Calculated properties

Task: estimate the r²SCAN result for monoclinic Ba<sub>2</sub>PtIn<sub>3</sub> (#8).
Answer: 5d-projected local density of states at the Fermi level per eV per barium atom 0.28, 5d-projected local density of states at the Fermi level per eV per platinum atom 0.17, 5s-projected local density of states at the Fermi level per eV per indium atom 0.037 and 5p-projected local density of states at the Fermi level per eV per indium atom 0.30

Task: estimate the r²SCAN result for tetragonal NbPt<sub>9</sub>In<sub>2</sub> (#123) (remark: metallic, and in good metals electrons carry most of the heat).
Answer: bulk-to-shear modulus ratio 2.84, P-wave velocity V<sub>P</sub> 4.35 km/s, shear sound velocity 2.13 km/s, v<sub>m</sub> 2.39 km/s, Debye temperature (Θ<sub>D</sub>) 282 K and glass limit of κ<sub>lat</sub> 0.75 W/mK